| Formula | Case | Method | Remark | Shortest bond length Si-Ni [Å] | Longest bond length Si-Ni [Å] | Bond length Si-Si [Å] | Bond length Si-Pt (to the adsorbate) [Å] |
|---|---|---|---|---|---|---|---|
| bare (010) surface of NiSi (space group Pnma, b < a and b < c) | surface Si atom (bonded to 4 Ni and Si, and to Pt of the adsorbate; 0.2 Å above the adsorbate-free surface's top heavy atom) beside intact adsorbed Pt(MeCp)Me3, coverage 0.89 × 10¹⁴ cm⁻² | r2SCAN+rVV10 | the thin slab distorts; the surface is metastable, as it has a lower form; partly dissociated, with a bond stretched by over 18%; at best metastable, as a reacted form is lower | 2.27 | 2.48 | 2.49 | 2.47 |